{"compound": "orthorhombic Si2CP4", "space_group": "Aea2", "system": "+3.6% [010]/[100] shear strain", "method": "optB88-vdW", "DOS near E_F (about ±0.4 eV) [states/eV per atom]": 0.135, "strain energy per atom [meV per atom]": 0.297, "tangential stress [GPa]": 0.127}